Calculated properties

## Na₂Li₂TaNb₃O₁₂ (R3, no. 146)
DFT-LDA results
remark: doubtful: the cell and its end members may not have kept one structure
excess enthalpy over a mechanical mixture of R3 NaLiNb₂O₆ and R3 NaLiTa₂O₆: 0.981 meV/atom